DFT results

- reaction Mo((CH3)3CN)2(N(CH3)2)2(g) + 8/3 O3(g) → Mo(s) + 2 CH3C(CH2)CH3(g) + 4 CO2(g) + 7 H2(g) + 2 N2(g): optB88-vdW//rev-vdW-DF2 (remark: this method missed its lab check, putting depositions too far uphill) electronic energy change of the reaction, ΔE -15.72 eV, Gibbs free energy of reaction at 200 °C and 1 bar partial pressure of each gas -24.40 eV, Gibbs free energy of reaction at 300 °C and 1 bar partial pressure of each gas -25.89 eV, Gibbs free energy of reaction at 400 °C and 1 bar partial pressure of each gas -27.40 eV